Calculations on Hf on Al's site near the interface of amorphous HfO2 on amorphous Al2O3 (2.1 Å into the amorphous Al2O3 from interface 1, at a site bonded to 5 O) with DFT-HSE06 (remark: one site in one model; one charge is only metastable; the glass itself may hold the carrier; this method missed its lab check) yield an ε_vert(0→+1) − E_VBM(a-HfO₂) of 3.84 eV, a structural relaxation energy after vertical charging, q = 0 to q = +1 of 1.56 eV and a configuration coordinate displacement ΔQ for the +1/0 transition of 4.8 amu^½ Å.